Computed values

With ωB97M-V//r²SCAN+rVV10, we obtain for the reaction Hf(CF3COO)3* + F* + CF3COOH(g) → Hf(CF3COO)4* + HF(g) at a top Hf atom (originally bonded to 6 F) on HfF₄(100) (lateral cell area of 1.52 nm²) (remark: not checked against measurements; a state may be metastable) a reaction energy of the ligand uptake step of 0.81 eV.

With HSE06-D3(BJ)//r²SCAN+rVV10, we obtain for the reaction Pd* + Cl* + CH3OH(g) → Pd(OCH3)* + HCl(g) at a top Pd atom (originally bonded to 4 Cl) on α-PdCl2(110) (1.55 nm² cell) (remark: not checked against measurements) a reaction energy of the ligand uptake step of 0.77 eV.

Calculations on the reaction Sn* + F* + Hdmae(g) → Sn(dmae)* + HF(g) (dmae = 2-dimethylaminoethoxide) at a top Sn atom (originally bonded to 5 O and 1 F) on fluorinated rutile SnO₂(110) surface with F coverage of 9.3 nm⁻² (lateral cell area of 1.29 nm²) with HSE06-D3(BJ)//r²SCAN+rVV10 (remark: not checked against measurements; a ligand is more a radical than an anion; a state may be metastable; its electronic state is in doubt; sensitive to the slab's thickness) yield a reaction energy of the ligand uptake step of -0.50 eV.

Calculations on the reaction Al(NMe2)* + F* + Ga(NMe2)3(g) → Al(NMe2)2* + GaF(NMe2)2(g) at a top Al atom (originally bonded to 6 F) on α-AlF3(01-12) at its sixfold site (1.92 nm² cell) with HSE06-D3(BJ)//r²SCAN+rVV10 (remark: not checked against measurements; a state may be metastable) yield a reaction energy of the ligand uptake step of 0.65 eV.

With rev-vdW-DF2//r²SCAN+rVV10, we obtain for the reaction Ga* + F* + SiBr4(g) → GaBr* + SiFBr3(g) at the added Ga atom (originally bonded to 6 F) on (011̄2) GaF₃ with one additional GaF₃ unit (lateral cell area of 2.01 nm²) (remark: not checked against measurements) a reaction energy of the ligand uptake step of -0.96 eV.

With rev-vdW-DF2//r²SCAN+rVV10, we obtain for the reaction Ga(CH3COO)* + Cl* + CH3COOH(g) → Ga(CH3COO)2* + HCl(g) at a top Ga atom (originally bonded to 3 N and 2 Cl) on GaN(0001) with 75 % Cl coverage relative to top-layer Ga (lateral cell area of 1.05 nm²) (remark: not checked against measurements; a state may be metastable; the polar slab has an unscreened field) a reaction energy of the ligand uptake step of 2.99 eV.

With RPBE//r²SCAN+rVV10, we obtain for the reaction Hf* + F* + Sn(acac)2(g) → Hf(acac)* + SnF(acac)(g) at a top Hf atom (originally bonded to 6 F) on amorphous HfOF₂ (lateral cell area of 1.39 nm²) (remark: not checked against measurements; one site of one small amorphous model) a reaction energy of the ligand uptake step of -0.48 eV.

With rev-vdW-DF2//r²SCAN+rVV10, we obtain for the reaction Hf(CF3COO)* + Cl* + CF3COOH(g) → Hf(CF3COO)2* + HCl(g) at a top Hf atom (originally bonded to 4 O and 3 Cl) on HfO₂(1̄11) (monoclinic, chlorinated surface, 9.2 Cl/nm²) (lateral cell area of 1.31 nm²) (remark: not checked against measurements; includes the strain of a crowded layer; may include a rearrangement of the surface) a reaction energy of the ligand uptake step of -0.51 eV.